## InNi3 (I4/mmm)
DFT (r2SCAN) results
Fermi velocity averaged over the Fermi surface: 2.441 10⁵ m/s

## TaW2N3 (R32), +3% biaxial strain parallel to (0001), zero out-of-plane strain
DFT-LDA results
DOS near EF (about ±0.2 eV): 0.505 states/eV per atom

## sodium germanate (Na2GeO3) (Cmc21)
PBEsol+D3 results
formation enthalpy: -1.85 eV per atom

## Y3GaP4 (Pm-3m)
PET-MAD-S 1.6 (machine-learned potential) results
bulk modulus K: 82 GPa